Bi₂Ba₃O (space group Pbam), temperature: 300, bands: hse06, doping: 20; Boltzmann transport at a constant relaxation time (r²SCAN's bands fitted to HSE06's, with spin-orbit coupling); Seebeck coefficient at room temperature and an electron concentration of 10²⁰ cm⁻³ in the constant relaxation time approximation -158 uV/K; electron conductivity effective mass m*_c (n = 10²⁰ cm⁻³, T = 300 K) 0.56 mₑ; complexity factor (n-type, 10²⁰ carriers/cm³, 300 K) 4.1; (S²σ)_max for electron doping (CRTA, τ = 10 fs, T = 300 K) 12.6 μW/(cm K²); doping-optimised n-type power factor along the most favourable axis at room temperature for a 10 fs scattering time 24.1 μW/(cm K²); n-type PF_best/PF_worst at room temperature and the optimal doping for the best axis 4.3